- orthorhombic Ag3MgY4 [No. 47]: r2SCAN R(450 nm) 41 %, R(550 nm) 47 %, R(633 nm) 50 %, R(650 nm) 51 %
- cubic Cs4F12KZn3 [No. 229]: r2SCAN magnetization M 0.05 μ_B/atom